α-cristobalite SiO2(101) with 4.9 single silanols per nm², Ru atom (in C7H9O3Ru; bonded to 3 C, and to 2 O of the surface) of the adsorbed product of the step O-Ru(EtCp)* + O3 → O-Ru(EtCpO3)* (earlier: Ru(EtCp)(dmpd) binds at O-H and loses dmpd as Hdmpd; dmpd = 2,4-dimethylpentadienyl), coverage 0.61 per nm²
functional: r2SCAN ΔSCF on r2SCAN+rVV10 geometries
remark: not checked against measurements; the product may have lower forms; about the mean of a spin-split line; less sure for a transition metal in a compound
core-level Ru 3d5/2 binding-energy shift (relative to Ru bonded to 10 C in gaseous Ru(EtCp)(dmpd)): 1.20 eV
initial-state part of the Ru 3d5/2 shift (relative to Ru bonded to 10 C in gaseous Ru(EtCp)(dmpd)): 1.28 eV
final-state (screening) part of the Ru 3d5/2 shift (relative to Ru bonded to 10 C in gaseous Ru(EtCp)(dmpd)): -0.08 eV

bare monoclinic HfO2(001), Ru atom (bonded to 10 C) of intact adsorbed RuCp2, coverage 0.95 per nm²
functional: PBEsol ΔSCF on r2SCAN+rVV10 geometries
remark: not checked against measurements; the surface is metastable, as it has a lower form; a bond of the surface opens; less sure for a transition metal in a compound
core-level Ru 3d5/2 binding-energy shift (relative to Ru bonded to 10 C in gaseous RuCp2): 0.51 eV